Computed values

formula  space group  functional  weighted surface energy ⟨γ⟩ from the Wulff construction (slabs optimised with an ML potential, not with DFT) [J/m2]  percentage area of the dominant form in the equilibrium habit, from slabs optimised with a machine-learned interatomic potential and not DFT [%]  equilibrium morphology flatness from MLFF-optimised slabs without DFT re-optimisation  Wulff shape elongation (MLIP-relaxed slabs, no DFT relaxation)  sphericity of the equilibrium crystal shape from slabs relaxed with a machine-learning potential rather than DFT
O1 Zr2  P312, trigonal  a learned potential, on slabs that it relaxed and DFT didn't  2.02  36  1.03  1  0.95